Calculated properties

BN (space group F-43m), Mg on B's site next to a vacancy of N, charge +1, spin 1/2, about C3v symmetry, nucleus: B with 4 N at 1.55 to 1.57 Å, 2.58 Å from the atom with the most spin, mean of 3 alike
functional: PBEsol on HSE06 geometries
remark: the sign means little, as η is near 1
¹¹B quadrupolar coupling constant CQ: -0.32 MHz

alpha-quartz SiO2 (space group P3_221, no. 154), boron-sulfur pair (B_Si–S_O), charge 0, spin 1/2, about C1 symmetry, nucleus: B with 3 O at 1.37 Å, part of the defect, 2.52 Å from the atom with the most spin
functional: HSE06
¹¹B quadrupolar coupling constant CQ: 3.26 MHz
EFG asymmetry (Vxx − Vyy)/Vzz: 0.10
local spin population from Voronoi analysis: -0.003 electrons
p-orbital spin population in the atom's PAW sphere: -0.002 electrons

wurtzite AlN, boron-carbon pair (B_Al–C_N), charge +2, spin 1/2, about Cs symmetry, nucleus: B with 2 N at 1.50 to 1.51 Å and 1 C at 1.54 Å, part of the defect, 1.54 Å from the atom with the most spin
functional: r2SCAN on HSE06 geometries
¹¹B quadrupolar coupling constant CQ: 4.46 MHz
local spin population from Voronoi analysis: -0.008 electrons